Computed values

According to r²SCAN, Be₅Co (F-43m) has a density of states N(E) averaged over approximately EF ± 0.2 eV of 0.450 states/eV per atom, a ħω_p (directional average) of 4.998 eV and a direction-averaged ρλ of 8.557 10⁻¹⁶ Ω m².
According to r²SCAN, MgZn4Se2Te3 (R3m) has a mh* (harmonic average over directions) of 0.302 m_0.
At the r²SCAN level, YCoBN (P4/nmm) shows an e-ph resistivity at room temperature (I ∥ ab) of 15.87 μΩ-cm, a c-axis ρe-ph at room temperature of 20.09 μΩ-cm, an electron-phonon interaction constant lambda of 0.121 and an electronic mean free path at room temperature of 21.69 nm.
According to r²SCAN, NaGaIn₂F₆ (R-3m) has a computed direct gap Eg,dir of 3.469 eV.
At the LDA (VWN) level, damiaoite (PtIn₂) (strained +4.5% in shear between [110] and [001]) shows a computed bandgap energy of 0.00 eV.
According to GGA-PBEsol, EuMn₂Bi₂ (P-3m1) (remark: not the ground state) has a bulk modulus B of 37 GPa.
According to HISS, Fe₂CoPtNi₂ (P4mm) (-0.8% biaxial strain parallel to (110)) (remark: doubtful: it relaxed to a cell whose proportions differ from the given one's by over 8%) has a magnetic moment per atom of 1.79 Bohr magnetons per atom.
According to GGA-PBEsol, VTe₄ (P4/mcc) has a bulk modulus B of 38 GPa.
At the PET-MAD-S 1.6+D3(BJ) (machine-learned potential) level, MgHg6Te7 (R3m) (-1.6% uniaxial strain along [0001]) shows a cell volume per atom of 34.4 Å3/atom.
According to HSE, Si2GeSn (R-3m) (remark: doubtful) has a computed direct gap Eg,dir of 0.355 eV.
At the WC level, cubic ReO₃ (Pm-3m) shows a density of states N(E) averaged over approximately EF ± 0.2 eV of 0.221 states/eV per atom and a mean Fermi speed of 8.691 10⁵ m/s.
According to r2SCAN+D3(BJ)-ATM+SOC, ScAg₃As₂O₈ (C2/m) (ε_[010] = +1%, uniaxial) has a computed direct gap Eg,dir of 1.600 eV.
At the BEEF-vdW level, RbMgAsBr₃Cl₃ (P1) shows an E_form of -1.39 eV atom⁻¹.
At the AM05 level, CoMoN₂ (P6₃mc) shows a density of states N(E) averaged over approximately EF ± 0.2 eV of 0.679 states/eV per atom, a spin polarization around the Fermi energy of -41.82 % and a largest atomic spin magnetic moment of 0.710 μB.
At the LAK level, ScInN2 (P3m1) (at 4 GPa) shows a computed bandgap energy of 2.08 eV.
At the LDA level, C₂INO (P-1) (remark: without LO-TO splitting) shows a highest optical phonon frequency at Γ of 2249 cm-1.